Computed values

gas-phase silylation reaction HfI₄ + Si₂Cl₆ → Hf(SiCl₃)I₃ + SiCl₃I; ωB97X-D3(BJ) (remark: an atom bridges the metal and another atom in the product); length of the newly formed Hf–Si bond in the first product: 2.63 Å; Mayer bond order of the first product's new hafnium–silicon bond: 0.79; Hirshfeld charge of Hf in the first product: 0.35 e